Simulation summary

r2SCAN, against HSE06's band edges run on Al2BiYO6 in Pmn2_1, orthorhombic, Na interstitial (Na_i) finished: defect's donor level, below the conduction-band bottom = 0.85 eV, defect's deepest level, from the nearer band edge = 0.85 eV
a hydrogen-like model (on r2SCAN+rVV10's band mass) run on SnHgAg2Te2S2 in C2, monoclinic, H interstitial (H_i) (remark: a hydrogen-like estimate) finished: defect's deepest level, from the nearer band edge = 0.01 eV, defect's donor level, below the conduction-band bottom = 0.01 eV
PBEsol run on Ti12Ga4Sn3C8 in R3m finished: computed band gap = 0.00 eV
r²SCAN run on LaTlGe2O6 in C2/c, monoclinic finished: density = 6.05 g/cm³, energy above competing phases = 51 meV/atom, cohesive energy = 5.26 eV/atom